Simulation summary

Compound; Space group; Case; Method; Work function [eV]
ScZrGe; P4/nmm; (001) surface, 7.5 Å film; GAM; 3.1
IrRhNi2Al4; -; slab model of the (11-20) surface, approx. thickness: 8 Å, orientation: {110} (parent cubic basis); HSE06; 4.9
orthorhombic ScZnSn(010) slab; Pnma; 4.3 Å thick film; PBEsol; 4.3
monoclinic Sc6SiS5(010) slab; C2/m; 16.5 Å thick film; r2SCAN; 2.9